DFT results

formula, symmetry, case, method, remark, result
CoAl, Pm-3m, "in shear on (001) along [100], other stresses relaxed", r²SCAN, "run without spin, though a magnetic state lies lower at the highest stress", distance between the Co-Al neighbours that the load stretches most (at 0% shear strain) 2.442 Å; distance between the Co-Al neighbours that the load stretches most (at 1.4% shear strain) 2.454 Å; distance between the Co-Al neighbours that the load stretches most (at 3.5% shear strain) 2.472 Å; distance between the Co-Al neighbours that the load stretches most (at 7% shear strain) 2.503 Å; distance between the Co-Al neighbours that the load stretches most (at 10.5% shear strain) 2.537 Å; distance between the Co-Al neighbours that the load stretches most (at 14% shear strain) 2.573 Å
SiH2I2_ad on the CoSi(100) facet terminated by both Co and Si and already bearing I adatoms at an areal density of 5.1 nm⁻², -, 1.17 nm² cell, RPBE//rev-vdW-DF2, the same calculation in rev-vdW-DF2 missed its lab check on clean surfaces; it may split as it lands; the search may have missed a lower arrangement of the layer, adsorption energy (negative if bound) 0.24 eV
one He atom on free-standing graphene with a divacancy whose 4 rim atoms each carry one H, -, at the transition state for passing through, r2SCAN+rVV10, -, harmonic wavenumber of the guest with the sheet held still (highest mode) 764 cm-1; harmonic wavenumber of the guest with the sheet held still (2nd highest mode) 739 cm-1; imaginary wavenumber along the path with the sheet held still 341 cm-1
"GaN with 8.33% cation-site Cr doping in the layered-hexagonal (h-BN-type) phase, layers held planar", -, "stress-free, one quasi-random Ga44Cr4N48 cell", PBEsol, not checked against measurements, lattice constant a 3.326 Å; lattice constant c 4.638 Å
the reaction W(CH3)6(g) + 3 CH3OH(g) → W(s) + 3 HCHO(g) + 6 CH4(g), -, -, r2SCAN+rVV10//rev-vdW-DF2, "this method missed its lab check, putting depositions too far uphill", electronic reaction energy -3.51 eV; reaction free energy with each gas at 1 bar (200 °C) -6.92 eV; reaction free energy with each gas at 1 bar (300 °C) -7.54 eV; reaction free energy with each gas at 1 bar (400 °C) -8.16 eV
a-SiO2 (4.1 OH/nm²), -, "band of the bend of OH bonded to Si (mixed with the rock of CH3 bonded to C; rock of CH2 bonded to C and N; the higher in wavenumber of 2 such; 2 modes per cell) at the reacting site after the step O-H* + SiMe3(NEt2) → O-SiMe2(NEt2)* + CH4, 1.5 nm² cell", rev-vdW-DF2, "such values missed their lab check in r2SCAN+rVV10; one small patch, and a learned potential made the glass; the product may have lower forms", harmonic wavenumber (intensity-weighted mean) 1203 cm-1
zirconium diboride (ZrB2), #191, "Nb in solid solution, rich limits set by the pure elements or spontaneous vacancies, ignoring other compounds", r²SCAN, this method missed its lab check; may not be converged with the cell's size; this route is in doubt, "equilibrium activation energy of diffusion by Zr vacancies, from its most stable site (Zr-rich) 11.56 eV; equilibrium activation energy of diffusion by Zr vacancies, from its most stable site (B-rich) 8.36 eV"
isolated W adatom at the A step of stepped Ag(111) (square microfacet), -, -, r2SCAN+rVV10, "the adatom is metastable, as it's lower once it enters or rearranges the surface", distance to the nearest Ag atom (at the step's foot) 2.76 Å; Bader charge (at the step's foot) 0.35 e; magnitude of its Hirshfeld spin moment (at the step's foot) 3.80 μB
dimerized Si0.5Ge0.5(100)-(2×1) with all dimer atoms singly capped by chlorine, -, "etch step (*Ge)GeCl3 → *GeCl + GeCl2(g) (GeCl2 leaving; once the site has reacted with 2 HCl), at the Ge that starts bonded to Cl at 2.15, Cl at 2.15, Cl at 2.16 and Ge at 2.49 Å, whose 2.15 Å bond breaks, whose 2.49 Å bond breaks, 1.22 nm² cell", r2SCAN+rVV10, "includes the strain of a crowded layer; its k-points omit Γ, so the gap may be too wide; may include the relief of strain in an etched pit; one random arrangement of the alloy", "highest occupied level of the slab (after the step, with any gaseous product gone, relative to vacuum) -6.32 eV; lowest unoccupied level of the slab (after the step, with any gaseous product gone, relative to vacuum) -4.64 eV"
clean Rh(111) surface, -, "band of the antisymmetric deformation of CH3 bonded to N (the lower in wavenumber of 2 such; 2 modes per cell) at the reacting site before the step NMe2* + H* → HNMe2 (earlier: HNMe2 dissociates at a bond to H), 1.0 nm² cell", r2SCAN+rVV10, such values missed their lab check in r2SCAN+rVV10, harmonic wavenumber (intensity-weighted mean) 1389 cm-1; harmonic wavenumber with D in place of H 996 cm-1
monoclinic gallium oxide, -, "Ga-site Au, charge +1, spin 1/2, on the Ga site with 6 O at a mean 2.00 Å, about C1 symmetry, nucleus: O with 3 Ga at 1.92 to 2.15 Å and 1 Au at 2.03 Å, 2.03 Å from the atom with the most spin", HSE06, -, net p spin on the atom (in its PAW sphere) 0.025 electrons
interstitial H near the interface of amorphous SiO2 on β-Ga2O3(-201), -, "1.5 Å into the amorphous SiO2 from interface 2, bonded to 1 O at charge +1, bonded to 1 Ga at charge -1", TASK, "one site in one model; a metastable level in HSE06; the H stays a proton, with its electrons on the stack's own atoms; the same calculation in HSE06 missed its lab check", transition level above valence band of β-Ga2O3 (+1/0) 3.86 eV; transition level above valence band of β-Ga2O3 (0/-1) 1.93 eV